Computed values

When germanium-site phosphorus complexed with germanium-site hafnium (P_{Ge}–Hf_{Ge}) in hexagonal germania is calculated with HSE06 (remark: the host may rearrange around Hf_Ge–P_Ge(-1)), the magnetic moment (q = -1) is 0 μ_B.
When the (111) surface of BaS3 (space group P21212) (ending in S over BaS, from the bulk band edges) is calculated with r²SCAN+rVV10, the ionization potential is 4.64 eV.
We ran r²SCAN with HSE06 band edges on tin-site antimony (Sb_{Sn}) in Ba2TiSnO6 (space group Fm-3m, cubic) (at the defect's most favorable μ limit) and found that its charge-state +1 formation energy (E_F at the VB maximum) is -3.11 eV.
When the (10-11) surface plane of gamma-pentaniobium trisilicide (a half-occupied layer of Nb termination above Si) is calculated with r2SCAN, the isotropic surface stress f (tensile positive) is 0.0 N/m.
When a statistically disordered mixed crystal of Hf0.233Zn0.767Rh (space group Pm-3m, cubic) is calculated with r2SCAN, the formation energy per atom is -0.67 eV atom⁻¹.
When the (1 0 0) surface plane of Mg2Si2AsP3 (space group C2, monoclinic) (a half-occupied layer of AsP termination above MgSi, from the bulk band edges) is calculated with r2SCAN, the ionization potential is 5.79 eV.
When SiP2S6 (space group R3, rhombohedral) is calculated with HSE06, the computed single-layer band gap is 2.82 eV.
We ran HSE06 on an oxygen-site vacancy complexed with oxygen-site fluorine (V_{O}–F_{O}) in cassiterite (tin dioxide) and found that its charge-state transition level (+3/+1) referenced to the VBM is 1.98 eV and its charge-state transition level (+3/+1) under the CBM is 0.86 eV.
When the (1 0 0) surface plane of MnCo3Ga4 (space group P4/mmm, tetragonal) (MnCo3 termination above 4 Ga) is calculated with r2SCAN, the WF is 4.07 eV.
We ran r²SCAN with HSE06 band edges on silicon-site aluminum (Al_{Si}) in orthorhombic barium disilicide (4c site (0.41, 0.25, 0.59), most favorable growth conditions for this defect) and found that its defect formation energy E^f for a mid-gap Fermi level is 0.94 eV.
When the (10-10) surface plane of Pt3In2 (space group P6_3/mmc, hexagonal) (Pt2In3 termination above 4 Pt) is calculated with r2SCAN, the isotropic surface stress f (tensile positive) is 0.0 N/m.
We ran r²SCAN with HSE06 band edges on aluminum-site beryllium (Be_{Al}) in cordierite (Mg2Al4Si5O18) (on the crystallographic 8k site with (x, y, z) = (0.25, 0.25, 0.25)) (remark: further charges may be stable) and found that its no. of unpaired electrons for defect charge 0 is 1 and its no. of unpaired electrons for defect charge -1 is 0.00.
We ran r2SCAN on the (2 0 1) surface plane of Ba2CuSi2O7 (space group P-42_1m, tetragonal) (O (out of SiO) termination above a half-occupied layer of O, a half-occupied layer of O, SiO, Si (out of SiO) and 2 Ba) and found that its m_loc of the uppermost Cu sites is 0.59 μ_B.
We ran r²SCAN with HSE06 band edges on Al on Mg's site in CsMgH3 (space group R-3m) (site 3b at 0 0 0.5) (remark: further charges may be stable) and found that its no. of unpaired electrons for defect charge +1 is 0.00 and its no. of unpaired electrons for defect charge 0 is 1.
We ran r2SCAN on the (210) surface of Sb3O4Cl (space group P2/c) (ending in SbOCl over Sb, from the bulk band edges) and found that its electron affinity χ is 3.02 eV.
When an oxygen-site vacancy (V_{O}) in indium nitrate (In(NO3)3) (space group Cc, monoclinic) (lattice site 4a (0.52 0.47 0.71), host decomposition products as atomic reservoirs) is calculated with r²SCAN with HSE06 band edges (remark: further charges may be stable), the defect formation energy E^f for a mid-gap Fermi level is 0.92 eV.
When an oxygen-site vacancy (V_{O}) in Bi7Nb3O18 (space group P1, triclinic) (position 1a, x/a = 0.31, y/b = 0.47, z/c = 0.93) is calculated with r²SCAN with HSE06 band edges (remark: further charges may be stable), the charge-state transition level (+2/0) referenced to the VBM is 2.55 eV and the charge-state transition level (+2/0) under the CBM is 0.70 eV.
We ran r2SCAN on S in dilute solid solution in orthorhombic dichromium boride (remark: it replaces B) and found that its dissolution enthalpy under solute-saturated conditions is 2.19 eV and its ΔV is 3.8 Å³ per solute atom.
When the (100) surface of Yb2(C2O4)(HPO3)2·4H2O (space group P-1) (ending in OH (out of OH2) over H (out of OH2) and O) is calculated with r2SCAN, the computed surface band gap is 0.62 eV.
We ran r2SCAN on Y in dilute solid solution in ScRh6P4 (space group P-6, hexagonal) (remark: it replaces Sc; with a chemical potential of -2.75 eV for the replaced atom) and found that its enthalpy of dissolution of the solute from its elemental form is -3.09 eV.
When a copper interstitial complexed with a substitutional carbon impurity (Cu_{i}–C_{Si}) in silicon (Si) is calculated with r2SCAN (remark: C_Si–Cu_i(0) is lower with its parts further apart), the metastable charge-state transition level (+1/0) referenced to the VBM is 0.63 eV.
When the (001) surface of Pd2Be (space group I4/mmm) (ending in Pd over Be) is calculated with r2SCAN, the outward relaxation of surface Pd atoms relative to the slab center is -0.03 Å.
When Fe on In's site in In2S3 (space group I41/amd) (site 16h at 0 0.02 0.67) is calculated with r²SCAN with HSE06 band edges, the FWHM at 300 K of the luminescence from electron capture by a centre of charge +1 is 0.40 eV.
We ran r²SCAN+rVV10 on tin disulfide (SnS2) (space group P6_3mc, hexagonal) and found that its single-layer electron affinity is 5.16 eV, its layer height h from lowest to highest nucleus is 2.93 Å, its relaxation strain of the exfoliated layer is -0.2 %, its bulk interlayer spacing is 5.97 Å and its closest atomic contact between neighboring layers is 3.70 Å.
We ran HSE06 on molybdenum-site titanium complexed with sulfur-site phosphorus (Ti_{Mo}–P_{S}) in molybdenite (molybdenum disulphide) (space group P6_3/mmc, hexagonal) (remark: P_S–Ti_Mo(-3) may not be converged) and found that its charge-state transition level (−2/−3) referenced to the VBM is 1.24 eV and its charge-state transition level (−2/−3) under the CBM is 0.20 eV.
When a statistically disordered mixed crystal of (Nb0.875Bi0.125)2O5 (space group C2/c, monoclinic) is calculated with HSE06, the computed energy band gap is 2.95 eV.
We ran HSE06 on titanium-site antimony (Sb_{Ti}) in PZT 50/50 (Pb2ZrTiO6) (space group R3m, rhombohedral) and found that its zero-phonon line energy E_ZPL for capture of a hole by the defect with charge 0 is 3.21 eV, its lattice reorganization energy λ (h⁺ capture, initial q = 0) is 0.77 eV, its mean phonon energy of the q → q + 1 hole-capture transition with q = 0 is 79 meV, its crossing-point barrier for nonradiative multiphonon hole capture by the center in charge state 0 is 1.93 eV, its peak photon energy emitted if hole capture by the 0 charge state is radiative is 2.44 eV and its photoluminescence linewidth at 300 K for recombination of a valence-band hole with the defect in charge state 0 is 0.61 eV.
When gold-site holmium (Ho_{Au}) in AuPS4 (space group P-1, triclinic) (Wyck. 1h, x/a = 0.5, y/b = 0.5, z/c = 0.5) is calculated with DD-RSH-CAM (remark: 4f levels left out), the charge-state transition level (+1/0) referenced to the VBM is 0.44 eV, the donor ionization energy (+1/0) is 1.98 eV, the acceptor ionization energy (0/−1) is 1.94 eV, the charge-state transition level (0/−1) under the CBM is 0.49 eV, the charge-state transition level (−1/−2) referenced to the VBM is 2.14 eV and the charge-state transition level (−1/−2) under the CBM is 0.29 eV.
When a tellurium interstitial (Te_{i}) in YAgTe2 (space group P-42_1m, tetragonal) is calculated with r²SCAN+rVV10 with HSE06 band edges, the no. of unpaired electrons for defect charge 0 is 0.00, the no. of unpaired electrons for defect charge -1 is 1 and the no. of unpaired electrons for defect charge -2 is 0.00.
When diffusion of oxygen-site fluorine via oxygen vacancies in hexagonal lanthana (q=+1) is calculated with RPA+ on HSE06's orbitals (remark: At the highest saddle the closed shell isn't the lowest electronic state; In r2SCAN a state with 2 unpaired electrons is lower at the lowest form or the saddle, and no path was calculated in it; this method missed its lab check), the ΔE_m for migration in the (0 0 1) plane is 1.95 eV.
We ran r²SCAN+rVV10 with HSE06 band edges on a platinum interstitial (Pt_{i}) in Rb2Pt3S4 (space group Fmmm, orthorhombic) (at the defect's most favorable μ limit) and found that its defect formation energy E^f for a mid-gap Fermi level is 1.81 eV.
When the (1 1 1) surface plane of Ca3MgTe4 (space group P4/mmm, tetragonal) (a half-occupied layer of MgTe termination above CaTe, from the bulk band edges) is calculated with HSE06, the electron affinity χ is 2.90 eV.